Computed values

substrate-free Hf0.5Zr0.5O2 film with a thickness of 8 cation layers, cut parallel to the (011) plane of the polar Pca21 crystal, c is the polar axis, cation planes alternate between Hf and Zr, in-plane strain -1.5% (biaxial), nothing adsorbed / r²SCAN+rVV10 (remark: not checked against measurements; it may have no barrier to the lower form; only metastable; the k-mesh can miss a band edge) / IP of the P+ surface 4.45 eV / ionization potential of the negatively polarized surface 6.49 eV / EA of the positively polarized surface 1.75 eV / electron affinity of the negative polar surface 3.79 eV / calculated E_gap (counting any surface states) 2.70 eV